Calculated properties

1. Σ13 (320)[001] symmetric tilt grain boundary in fcc Cu, stretched perpendicular to the GB plane at 0 K, in-plane lattice parameters fixed, bicrystal of 50 sites, 3.6 Å minimum width, GBs 13 Å apart, energy cutoff of 450 eV, strain measured from the undoped bicrystal length, tension taken as positive: RPBE (remark: not fully relaxed) normal stress (at 15% strain) 7.6 GPa
2. perfect crystal of bcc Mo, stretched perpendicular to the (431) plane at 0 K, zero lateral and shear strain, smallest unit cell, which cannot slip, positive values tensile: RPBE normal stress (at 0% strain) -0.2 GPa, normal stress (at 3% strain) 10.5 GPa, normal stress (at 6% strain) 18.8 GPa, normal stress (at 9% strain) 25.4 GPa, normal stress (at 12% strain) 30.4 GPa, normal stress (at 15% strain) 33.9 GPa
3. Sn substituting for Au at the Σ9 (221)[1$\bar{1}$0] symmetric tilt grain boundary in fcc Au, 0.51 nm² of GB area per Sn atom, stretched perpendicular to the GB plane at 0 K, in-plane lattice parameters fixed, bicrystal of 76 sites, 5.8 Å minimum width, GBs 13 Å apart, strain measured from the undoped bicrystal length, tension taken as positive: DFT (r2SCAN) normal stress (at 0% strain) -0.9 GPa, normal stress (at 3% strain) 3.4 GPa, normal stress (at 6% strain) 6.3 GPa, normal stress (at 9% strain) 7.8 GPa, normal stress (at 10.5% strain) 8.1 GPa, normal stress (at 12% strain) 7.4 GPa
4. interstitial B at the Σ9 (221)[1-10] symmetric tilt grain boundary in CsCl-type NiAl, 0.25 nm² of GB area per B atom, stretched perpendicular to the GB plane at 0 K, in-plane lattice parameters fixed, bicrystal of 56 sites, 4.0 Å minimum width, GBs 14 Å apart, strain measured from the undoped bicrystal length, tension taken as positive: DFT (r2SCAN) (remark: a lower structure of the boundary may exist; not fully relaxed; a rearranged structure's, as it has already given way in part) normal stress (at 27% strain) 12.7 GPa, normal stress (at 30% strain) 11.5 GPa